Computed values

Q: What does CCSD(T)//ωB97X-D3(BJ) give for the gas-phase DEA reaction ReS2 + e⁻ → ReS + S⁻ (remark: not checked against measurements; some of this molecule's thresholds have a large triples correction; a ground state's spin is unsure)?
A: The 0 K thermochemical threshold energy is 3.05 eV.

Task: estimate the PBE0-D3(BJ)//ωB97X-D3(BJ) result for the dissociative attachment process e + ZrH2F → F + ZrH2⁻ in the gas phase (remark: not checked against measurements).
Answer: 0 K thermochemical threshold energy 6.13 eV

Task: estimate the CCSD(T)//ωB97X-D3(BJ) result for the gas-phase ion-pair formation e⁻ + Al(NH2)2 → Al(NH2)⁺ + NH2⁻ + e⁻ (remark: not checked against measurements).
Answer: 0 K thermochemical threshold energy 10.38 eV

Q: What does CCSD(T)//ωB97X-D3(BJ) give for the gas-phase dissociative ionization e⁻ + AlMe2(tBu) → AlMe(tBu) + CH3⁺ + 2 e⁻ (remark: not checked against measurements)?
A: The 0 K thermochemical threshold energy is 13.31 eV.